DFT results

Calculations on a Sn dopant on a Zr site (Sn(Zr)) in zircon (O4SiZr) with r²SCAN (remark: this charge state isn't settled) yield a nearest-neighbour distance dNN of Sn (neighbour: O), charge +1 of 2.07 angstrom and a Sn displacement from the ideal lattice site, charge state +1 of 0.10 angstrom.

With HSE, we obtain for an Au dopant on a Si site (Au(Si)) in α-quartz O2Si (charge +1, spin 1, about C1 symmetry, nucleus: O with 1 Si at 1.67 Å and 1 Au at 1.89 Å, 1.89 Å from the atom with the most spin, mean of 2 alike) a spin-up minus spin-down p occupation in the atom's PAW sphere of 0.300 electrons.

Calculations on an isolated system of one neutral cobalt atom and one neutral strontium atom (unrestricted formalism, lowest electronic state obtained) with scalar-relativistic MP2 (remark: unlike r2SCAN's) yield a net number of unpaired electrons at 2.2 Å of 3.

With RPBE//rev-vdW-DF2, we obtain for the elementary step SiClI* + * → SiCl* + I* on NiSi2(111) with Si termination (remark: no saddle, as the path falls straight to the products; the top lies below the separated reactants or products) a forward barrier on the proposed reaction coordinate, measured from the adsorbed reactant of -0.04 eV.

With ωB97M-V//PBE0-D3(BJ), we obtain for the gas-phase reaction Ru(EtCp)Et(CO)2 → Ru(EtCp)H(CO)2 + C2H4 (remark: not checked against measurements) a one-step enthalpic barrier at 298 K of 197.0 kJ/mol, a one-step free-energy barrier, ΔG‡, at T = 298 K and p = 1 bar of 196 kJ/mol, a one-step free-energy barrier, ΔG‡, at T = 500 K and p = 1 bar of 196 kJ/mol and a one-step free-energy barrier, ΔG‡, at T = 700 K and p = 1 bar of 195 kJ/mol.

With HSE, we obtain for a Hf dopant on an Al site (Hf(Al)) in α-AlF3 (remark: this charge state isn't settled) a nearest-neighbour distance dNN of Hf (neighbour: F), charge +1 of 1.97 angstrom, a Hf displacement from the ideal lattice site, charge state +1 of 0.00 angstrom, a nearest-neighbour distance dNN of Hf (neighbour: F), charge 0 of 2.03 angstrom, a Hf displacement from the ideal lattice site, charge state 0 of 0.00 angstrom, a nearest-neighbour distance dNN of Hf (neighbour: F), charge -1 of 1.94 angstrom and a Hf displacement from the ideal lattice site, charge state -1 of 0.57 angstrom.

With RPBE on rescaled r2SCAN geometries, we obtain for a pair of substitutional aluminum (replacing rhodium) and interstitial carbon atoms in Rh (Fm-3m) (separated by 3.36 Å, 3 host atoms adjacent to both, 6 Rh around C, 108-site supercell) (remark: not checked against measurements) a binding energy Eb (positive values indicate an attractive interaction) of 0.113 eV.

Calculations on Al2CNb3 (P4132) (r2SCAN-relaxed structure) with GGA-PBEsol yield a ballistic conductance per unit area across the (001) plane of 0.210 ×10¹⁵ S/m², a ballistic conductance per unit area across the (110) plane of 0.202 ×10¹⁵ S/m² and a ballistic conductance per unit area across the (111) plane of 0.203 ×10¹⁵ S/m².